| compound | symmetry | system | theory | remark | result |
|---|---|---|---|---|---|
| Ag3Te | C2/m | neutral missing Te atom, Te-rich limit, 32-atom supercell | r2SCAN meta-GGA | doubtful: it includes the strain energy of another functional's geometry | formation energy 0.48 eV |
| α-TcCl3 | - | I substituting for Cl (site 2 of 3), substitution level 1/18 | SCAN | - | computed widest gap near the Fermi level 0.737 eV; computed gap between filled and empty levels 0.737 eV |